Simulation summary

formula & space group & theory & result \\
\hline
Ba$_2$Rh$_3$ & P-3m1, #164 & r2SCAN+rVV10 & Ba 5d PDOS at E$_F$ (states/eV/Ba atom) 0.43; Rh 4d PDOS at E$_F$ (states/eV/Rh atom) 2.05 \\
CaSnV2O8 & C2/m & DFT (r2SCAN) & calcium electric field gradient (V$_{zz}$) 3.15 ×10²¹ V/m²; Ca quadrupolar asymmetry parameter η$_Q$ 0.59; magnitude of the Ca quadrupole coupling constant 3.11 MHz; highest-frequency Ca NQR line 0.642 MHz; tin electric field gradient (V$_{zz}$) 2.14 ×10²¹ V/m²; Sn quadrupolar asymmetry parameter η$_Q$ 0.39 \\
CeBi₂MnO₆ & No. 146 & r2SCAN+U & magnetic moment at the Ce site 0.10 μ_B; magnetic moment at the Mn site 4.22 μ_B \\
DyRhZn & Pnma, #62 & DFT (r2SCAN) & bare plasma frequency ω$_{pl}$ 3.97 eV; RMS Fermi velocity 4.97 ×10⁵ m/s; bulk resistivity × electron mean free path 16.7 ×10⁻¹⁶ Ω m²; minimum plasma energy ħω_p 3.03 eV; Drude plasma energy (maximum over directions) 4.57 eV; ρ$_{0λ}$ along the best axis 12.0 ×10⁻¹⁶ Ω m² \\